Within transition-state theory on r2SCAN+rVV10 (no better than guessing on published processes), the initial uptake of methoxo(methyl)bis(methylcyclopentadienyl)hafnium after the inhibitor (dimethylamino)trimethylsilane (100 Pa; a full layer wherever it stays) on clean Cu(111) surface versus an a-SiO2 surface with 4.1 OH groups per nm² (precursor pressure at the surface 10 Pa) (remark: this method missed its lab check on sticking probabilities; first steps on ideal surfaces, not a film's selectivity; one patch of a glass that a learned potential made; the limits are for a further step that takes 1 s or no time; the reference surface relaxed to a lower form; the slab has a lower form; this approach missed its lab check on selectivity; uptake on Cu(111) may be too high; uptake on SiO2 is rough) is found to have a lower limit of log10 of the uptake rate on Cu(111) over that on SiO2 (150 °C) of 33.4, a lower limit of log10 of the uptake rate on Cu(111) over that on SiO2 (250 °C) of 27.0, a upper limit of log10 of the uptake rate on Cu(111) over that on SiO2 (150 °C) of 38.6 and a upper limit of log10 of the uptake rate on Cu(111) over that on SiO2 (250 °C) of 32.0.